First-principles data

DFT-r2SCAN predicts that tantalum cobalt silicide (Ta8CoSi3) [No. 89] has an electronic DOS in a window of about ±0.4 eV centered on the Fermi energy of 0.612 states/eV per atom. MS1 predicts that intermetallic TiCuAl4 [No. 65] has a V/N of 18 Å³/atom. PET-OMat-S+D3(BJ) (machine-learned potential) gives S (elemental sulfur) [No. 154] (+1.2% shear strain between [1-100] and [11-20]) a lowest optical-branch frequency at the BZ center (negative for an imaginary mode) of 45.64 cm-1. DFT-r2SCAN predicts that Mn3Ge [I4/mmm] (+0.5% biaxial strain in the (100) plane) (remark: not the ground state; without LO-TO splitting) has a highest Γ-point phonon frequency of 271 cm-1. vdW-DF-cx predicts that strontium lanthanum silver silicide (SrLaAg2Si2) [No. 164] has an electronic DOS in a window of about ±0.2 eV centered on the Fermi energy of 0.702 states/eV per atom. DFT-r2SCAN predicts that zirconium titanium nickel silicide (Zr2TiNiSi4) [No. 6] has an electronic DOS in a window of about ±0.2 eV centered on the Fermi energy of 0.424 states/eV per atom. DFT-HSE06 gives rhombohedral tetraaluminium tricarbide (+1.5% biaxial strain in the (11-20) plane) a calculated band gap of 2.0 eV. Measurements on unstrained Al4C3 (R-3m) find a band gap of 2.0 eV (approximate value). DFT-r2SCAN gives L12 VPd3 (+2.4% biaxial strain in the (111) plane) (remark: not the ground state; doubtful) a net magnetization of 0.4 Bohr magnetons per atom.